{"compound": "Al5Ag3", "space_group": "P2/m", "system": "neutral Al-on-Ag antisite (Al_Ag) (next to 5 Ag and 7 Al), simulation box of 32 atoms", "method": "PBEsol", "near-Fermi-level density of states (DOS, window half-width ≈ 0.4 eV) [states/eV per atom]": 0.311}
{"compound": "Cu4CaP2", "space_group": "R-3m", "system": "Co substituting for Cu (Co_Cu) (6-fold site), 1 of 16 replaced", "method": "LDA", "near-Fermi-level density of states (DOS, window half-width ≈ 0.4 eV) [states/eV per atom]": 0.312}
{"compound": "NaCl-type LaS", "system": "neutral interstitial H (H_i), simulation box of 32 atoms", "method": "r²SCAN+SOC", "near-Fermi-level density of states (DOS, window half-width ≈ 0.4 eV) [states/eV per atom]": 0.512}
{"compound": "GaY6As2Se3", "space_group": "C2/m", "system": "neutral Y monovacancy (V_Y) (next to 2 As, 1 Ga and 3 Se), simulation box of 36 atoms", "method": "HSE06", "near-Fermi-level density of states (DOS, window half-width ≈ 0.4 eV) [states/eV per atom]": 0.223}
{"compound": "Al3Y9N2", "space_group": "P-3m1", "method": "HISS", "near-Fermi-level density of states (DOS, window half-width ≈ 0.4 eV) [states/eV per atom]": 0.629}
{"compound": "Nb2WS5Se", "space_group": "Cm", "system": "neutral Nb vacancy, 36-atom cell", "method": "HISS", "near-Fermi-level density of states (DOS, window half-width ≈ 0.4 eV) [states/eV per atom]": 0.360}
{"compound": "SnFe3", "space_group": "P63/mmc", "system": "Ga substituting for Fe (Ga_Fe), 1 of 18 replaced", "method": "HSE06", "near-Fermi-level density of states (DOS, window half-width ≈ 0.4 eV) [states/eV per atom]": 0.318, "spin polarization near the Fermi level [%]": -34.59, "total spin magnetic moment of the cell [Bohr magnetons]": 47.63, "largest on-site spin moment [Bohr magnetons]": 2.991}
{"compound": "NiCo4Si5", "space_group": "P4/m", "method": "r²SCAN+rVV10", "near-Fermi-level density of states (DOS, window half-width ≈ 0.4 eV) [states/eV per atom]": 0.390, "spin polarization near the Fermi level [%]": -46.31, "largest on-site spin moment [Bohr magnetons]": 0.821}